Simulation summary

According to DFT-r2SCAN, Al4GaN4As [I-4m2] (-1.5% uniaxial strain along [001]) (remark: doubtful) has a reflectivity R(λ = 589 nm) of 8.416 %, a 589 nm refractive index of 1.777 and an optical extinction coefficient at a wavelength of 589 nm of 0.221.
At the DFT-PBEsol level, BeHg3SeTe3 [Amm2] (at 3 GPa) shows a reflectivity R(λ = 589 nm) of 38.41 %, a 589 nm refractive index of 3.610, an optical extinction coefficient at a wavelength of 589 nm of 1.480, a 193 nm refractive index of 1.520 and an optical extinction coefficient at a wavelength of 193 nm of 2.265.
According to DFT-PBEsol, MnNiZn4Cd2 [P4/mmm] has a reflectivity R(λ = 589 nm) of 59.50 %, a 589 nm refractive index of 2.938, an optical extinction coefficient at a wavelength of 589 nm of 3.676, a 193 nm refractive index of 0.668 and an optical extinction coefficient at a wavelength of 193 nm of 2.029.
At the DFT-r2SCAN level, Ni3Pb [Pm-3m] shows a reflectivity R(λ = 589 nm) of 65.81 %, a 589 nm refractive index of 2.018, an optical extinction coefficient at a wavelength of 589 nm of 3.807, a 193 nm refractive index of 1.237 and an optical extinction coefficient at a wavelength of 193 nm of 1.983.
At the DFT-PBEsol level, Ga2GeSe5 [Cmcm] shows a reflectivity R(λ = 589 nm) of 36.78 %, a 589 nm refractive index of 3.414, an optical extinction coefficient at a wavelength of 589 nm of 1.455, a 193 nm refractive index of 1.501 and an optical extinction coefficient at a wavelength of 193 nm of 1.679.
According to TM, ordered In0.5Al0.5Te [I4/mcm] (started as I4/mcm) has a reflectivity R(λ = 589 nm) of 46.81 %, a 589 nm refractive index of 5.032, an optical extinction coefficient at a wavelength of 589 nm of 1.206, a 193 nm refractive index of 1.079 and an optical extinction coefficient at a wavelength of 193 nm of 2.373.
According to DFT (LDA), HCl [Fm-3m] (at 1.5 GPa) has a reflectivity R(λ = 589 nm) of 36.80 %, a 589 nm refractive index of 3.784, an optical extinction coefficient at a wavelength of 589 nm of 1.031, a 193 nm refractive index of 0.449 and an optical extinction coefficient at a wavelength of 193 nm of 1.603.
At the DFT-r2SCAN level, Sr2LuInTe4 [P2/m] (at 2 GPa) shows a reflectivity R(λ = 589 nm) of 31.03 %, a 589 nm refractive index of 3.392, an optical extinction coefficient at a wavelength of 589 nm of 0.619, a 193 nm refractive index of 1.242 and an optical extinction coefficient at a wavelength of 193 nm of 2.159.
At the evGW0@r²SCAN level, AgInOS [P2_1/c] (on the lattice of AgGaOS) shows a reflectivity R(λ = 589 nm) of 22.47 %, a 589 nm refractive index of 2.788, an optical extinction coefficient at a wavelength of 589 nm of 0.186, a 193 nm refractive index of 2.120 and an optical extinction coefficient at a wavelength of 193 nm of 1.660.
According to DFT-r2SCAN, AgZn5 [Cmmm] has a reflectivity R(λ = 589 nm) of 83.59 %, a 589 nm refractive index of 1.376, an optical extinction coefficient at a wavelength of 589 nm of 5.282, a 193 nm refractive index of 0.552 and an optical extinction coefficient at a wavelength of 193 nm of 1.762.
At the DFT-PBEsol level, Pd6Cu2B [Fm-3m] shows a reflectivity R(λ = 589 nm) of 64.31 %, a 589 nm refractive index of 2.178, an optical extinction coefficient at a wavelength of 589 nm of 3.783 and an optical extinction coefficient at a wavelength of 193 nm of 1.576.
According to DFT-r2SCAN, SrFeHgGa2 [P4/mmm] (remark: not the ground state; doubtful) has a reflectivity R(λ = 589 nm) of 49.45 %, a 589 nm refractive index of 4.478, an optical extinction coefficient at a wavelength of 589 nm of 2.329, a 193 nm refractive index of 1.048 and an optical extinction coefficient at a wavelength of 193 nm of 1.977.
At the r²SCAN+rVV10 level, SnMoSe4 [Cm] (at 4 GPa) shows a reflectivity R(λ = 589 nm) of 47.21 %, a 589 nm refractive index of 2.848, an optical extinction coefficient at a wavelength of 589 nm of 2.603, a 193 nm refractive index of 1.560 and an optical extinction coefficient at a wavelength of 193 nm of 2.629.
According to DFT-r2SCAN, K2CuAuCl6 [I4/mmm] (remark: doubtful: the result may have an error that comes from the set-up or the analysis) has a reflectivity R(λ = 589 nm) of 17.89 %.
According to DFT-r2SCAN, CrB-type NbB (+3% biaxial strain in the (010) plane, other dimensions held) has a reflectivity R(λ = 589 nm) of 52.19 %, a 589 nm refractive index of 3.126, an optical extinction coefficient at a wavelength of 589 nm of 3.022, a 193 nm refractive index of 2.032 and an optical extinction coefficient at a wavelength of 193 nm of 2.303.
According to DFT-PBEsol, PrMo2Si2C [P4/mmm] (-0.75% biaxial strain in the (001) plane) has a reflectivity R(λ = 589 nm) of 51.06 %, a 589 nm refractive index of 3.217, an optical extinction coefficient at a wavelength of 589 nm of 2.918, a 193 nm refractive index of 1.948 and an optical extinction coefficient at a wavelength of 193 nm of 2.429.
At the DFT-PBEsol level, PdTa2O6 [Cmmm] shows a reflectivity R(λ = 589 nm) of 18.91 %, a 589 nm refractive index of 2.349, an optical extinction coefficient at a wavelength of 589 nm of 0.610, a 193 nm refractive index of 1.784 and an optical extinction coefficient at a wavelength of 193 nm of 1.242.
According to rev-vdW-DF2, TiTe2 [Cmce] has a reflectivity R(λ = 589 nm) of 38.10 %, a 589 nm refractive index of 2.835, an optical extinction coefficient at a wavelength of 589 nm of 1.901, a 193 nm refractive index of 1.986 and an optical extinction coefficient at a wavelength of 193 nm of 1.380.
According to SG4, NiAg8 [I4/mmm] (+6.75% shear strain between [001] and [100]) has a reflectivity R(λ = 589 nm) of 81.89 %, a 589 nm refractive index of 0.912, an optical extinction coefficient at a wavelength of 589 nm of 4.059, a 193 nm refractive index of 0.974 and an optical extinction coefficient at a wavelength of 193 nm of 1.369.
At the vdW-DF2 level, SnHfSe4 [P-42c] shows a reflectivity R(λ = 589 nm) of 27.25 %, a 589 nm refractive index of 2.995, an optical extinction coefficient at a wavelength of 589 nm of 0.712, a 193 nm refractive index of 1.489 and an optical extinction coefficient at a wavelength of 193 nm of 1.592.
At the mBEEF level, Mg4IrPtAl2 [P-6m2] (at 2 GPa) shows a reflectivity R(λ = 589 nm) of 52.74 %, a 589 nm refractive index of 3.179, an optical extinction coefficient at a wavelength of 589 nm of 3.073, a 193 nm refractive index of 1.264 and an optical extinction coefficient at a wavelength of 193 nm of 1.794.
At the DFT-r2SCAN level, PdPb [Pnma] (on the lattice of PdSn) shows a reflectivity R(λ = 589 nm) of 66.50 %, a 589 nm refractive index of 2.623, an optical extinction coefficient at a wavelength of 589 nm of 4.266, a 193 nm refractive index of 1.080 and an optical extinction coefficient at a wavelength of 193 nm of 1.984.
According to DFT-r2SCAN, B19 TiPt [Pmma] has a reflectivity R(λ = 589 nm) of 48.08 %, an optical extinction coefficient at a wavelength of 589 nm of 2.652, a 193 nm refractive index of 1.591 and an optical extinction coefficient at a wavelength of 193 nm of 2.338.
At the DFT-r2SCAN level, Sc2Pt3Pd3 [Pmmm] shows a reflectivity R(λ = 589 nm) of 59.05 %, a 589 nm refractive index of 5.416, an optical extinction coefficient at a wavelength of 589 nm of 3.427 and an optical extinction coefficient at a wavelength of 193 nm of 1.996.